Compound, Space group, Functional, Remark, Energy of formation [eV per atom]
Ge3Si3N8, R3, RPBE, doubtful: it includes the strain energy of another functional's geometry, -0.22